Calculated properties

Calculations on gaseous CoFCl2⁺ (quartet, rearranged, cation of: dichlorofluorocobalt) with ωB97X-D3(BJ) yield a harmonic vibrational wavenumber (mode 1 of 6, in increasing order) of 37 cm-1, a harmonic vibrational wavenumber (mode 2 of 6, in increasing order) of 82 cm-1, a harmonic vibrational wavenumber (mode 3 of 6, in increasing order) of 93 cm-1, a harmonic vibrational wavenumber (mode 4 of 6, in increasing order) of 216 cm-1, a harmonic vibrational wavenumber (mode 5 of 6, in increasing order) of 566 cm-1 and a harmonic vibrational wavenumber (mode 6 of 6, in increasing order) of 752 cm-1.
Calculations on the band of the Mo-C stretch of C bonded to Mo and O (one mode per cell) at the reacting site after the step Mo(CO)6 → Mo(CO)5* + CO on hydroxylated (-111) face of monoclinic-phase HfO2 with singly coordinated OH at 2.3 nm⁻² and bridging OH at 2.3 nm⁻² (lateral cell size 1.3 nm²) with PBEsol (remark: such values missed their lab check in r2SCAN+rVV10; the product may have lower forms) yield a harmonic vibrational wavenumber ν̃ of 490 cm-1.
Calculations on a loss peak (mostly the bend of NH bonded to two Si) in the infrared difference spectrum (after less before, reacting groups only, field normal to the surface, 20 cm-1 line width) of the step Mo(CO)6 → Mo(CO)5* + CO on β-Si3N4(0001) with NH2 and NH coverages of 6.0 and 6.0 nm⁻² (lateral cell size 1.5 nm²) with r2SCAN+rVV10 (remark: such values missed their lab check in r2SCAN+rVV10; the product may have lower forms) yield a harmonic vibrational wavenumber ν̃ of 1221 cm-1.
Calculations on the band of the O-H stretch of hydrogen-bonded OH bonded to Si (one mode per cell) at the reacting site after the step Mo(CO)6 → Mo(CO)5* + CO on α-cristobalite SiO2(101) slab bearing 4.9 single silanols (≡Si-OH) per square nanometer of surface (lateral cell size 1.6 nm²) with r2SCAN+rVV10 (remark: such values missed their lab check in r2SCAN+rVV10; the product may have lower forms) yield a harmonic vibrational wavenumber ν̃ of 3715 cm-1 and a harmonic vibrational frequency upon H-to-D isotopic substitution of 2705 cm-1.
Calculations on the band of the rock of SiH3 bonded to Si (2 modes per cell) at the reacting site after the step Si2H6(g) → SiH3* + SiH3* (at neighbouring atoms of two dimers in one row (bare Si and bare Ge)) on otherwise H-covered Si(001)-2×1 (2.4 nm² cell) with r2SCAN+rVV10 (remark: the product may have lower forms) yield an intensity-weighted harmonic frequency ΣI_iω_i/ΣI_i of 520 cm-1 and a harmonic vibrational frequency upon H-to-D isotopic substitution of 407 cm-1.
With r2SCAN+rVV10, we obtain for the band of the bend of SiH bonded to two C and Si (the higher in wavenumber of 2 such; one mode per cell) at the reacting site after the step C2H2(g) → C2H2* (at the two atoms of one dimer (bare Si and bare Si)) on otherwise H-covered 3C-SiC(001)-2×1 (lateral cell size 1.5 nm²) (remark: the product may have lower forms; less sure, as it couples to atoms that were held) a harmonic vibrational wavenumber ν̃ of 757 cm-1 and a harmonic vibrational frequency upon H-to-D isotopic substitution of 564 cm-1.
With rev-vdW-DF2, we obtain for the band of the Ge-H stretch of GeH bonded to three Ge (2 modes per cell) at the reacting site before the step Ge-H* + HfCl4 → Ge-HfCl3* + HCl on Ge(100)-(2×1), with one H on each dimer atom (1.3 nm² cell) an intensity-weighted harmonic frequency ΣI_iω_i/ΣI_i of 1965 cm-1.
With ωB97X-D3(BJ), we obtain for gaseous ZrFCl2⁺ (singlet, cation of: dichlorofluorozirconium) a harmonic vibrational wavenumber (mode 1 of 6, in increasing order) of 97 cm-1, a harmonic vibrational wavenumber (mode 2 of 6, in increasing order) of 122 cm-1, a harmonic vibrational wavenumber (mode 3 of 6, in increasing order) of 156 cm-1, a harmonic vibrational wavenumber (mode 4 of 6, in increasing order) of 474 cm-1, a harmonic vibrational wavenumber (mode 5 of 6, in increasing order) of 499 cm-1 and a harmonic vibrational wavenumber (mode 6 of 6, in increasing order) of 756 cm-1.
Calculations on the band of the bend of OH bonded to two Al (mixed with the bend of OH bonded to two Al and Hf; the lower in wavenumber of 2 such; 3 modes per cell) at the reacting site after the step O-H* + HfI4 → O-HfI3* + HI on hydroxylated α-Al2O3(0001) with a bridging OH density of 15.3 nm⁻² (lateral cell size 1.4 nm²) with r2SCAN+rVV10 (remark: such values missed their lab check in r2SCAN+rVV10; the product may have lower forms) yield an intensity-weighted harmonic frequency ΣI_iω_i/ΣI_i of 838 cm-1.
Calculations on gaseous ZrO2 (name: zirconium dioxide) with ωB97X-D3(BJ) yield a harmonic vibrational wavenumber (mode 1 of 3, in increasing order) of 303 cm-1, a harmonic vibrational wavenumber (mode 2 of 3, in increasing order) of 898 cm-1 and a harmonic vibrational wavenumber (mode 3 of 3, in increasing order) of 974 cm-1.
Calculations on gaseous NiOCl⁺ (singlet, rearranged, cation of: chlorooxonickel) with ωB97X-D3(BJ) (remark: lacks the spin-orbit correction) yield a harmonic vibrational wavenumber (mode 1 of 3, in increasing order) of 130 cm-1, a harmonic vibrational wavenumber (mode 2 of 3, in increasing order) of 240 cm-1 and a harmonic vibrational wavenumber (mode 3 of 3, in increasing order) of 921 cm-1.
Calculations on the band of the skeletal bend at CH bonded to two C (mixed with the skeletal bend at CH bonded to two C and Cu; skeletal bend at C bonded to two C and N; the 5th highest in wavenumber of 5 such; one mode per cell) at the reacting site after the step aniline → NHPh* + H* (aniline dissociates at a bond to H) on bare Cu(111) (0.9 nm² cell) with PBEsol (remark: such values missed their lab check in r2SCAN+rVV10; the product may have lower forms) yield a harmonic vibrational wavenumber ν̃ of 391 cm-1.